formula & space group & functional & result \\
\hline
ScSb2 & Pnma, orthorhombic & r²SCAN & C11 125 GPa; C12 55.9 GPa; C13 41.8 GPa; C22 121 GPa; C23 38.3 GPa; C33 107 GPa \\
Pr6RuBr10 & P-1, triclinic & r2SCAN+rVV10 & C24 2.7 GPa; C25 -0.5 GPa; C26 -8.7 GPa; C34 -9.7 GPa; C35 -5.6 GPa; C36 2.9 GPa \\
Ni3In7 & Im-3m, cubic & r²SCAN & C11 168 GPa; C12 48.0 GPa; C44 41.1 GPa \\
Sc3Rh2Ge4 & C2/m, monoclinic & r²SCAN & C46 1.6 GPa \\
La2Mg3Ni2Ga & Cm, monoclinic & r²SCAN & C11 100 GPa; C12 40.5 GPa; C13 36.9 GPa; C22 89.0 GPa; C23 55.6 GPa; C33 82.6 GPa \\
Ge3Te4 & C2/m, monoclinic & r2SCAN+rVV10 & C44 14.9 GPa; C55 18.1 GPa; C66 23.9 GPa; C15 2.0 GPa; C25 1.3 GPa; C35 1.0 GPa \\
SmBO3 & P-1 & r²SCAN & C11 256 GPa; C12 91.3 GPa; C13 74.9 GPa; C22 245 GPa; C23 51.7 GPa; C33 241 GPa \\
Nb4MoRh5 & Pmmm, orthorhombic & r²SCAN & C11 419 GPa; C12 179 GPa; C13 135 GPa; C22 411 GPa; C23 178 GPa; C33 393 GPa \\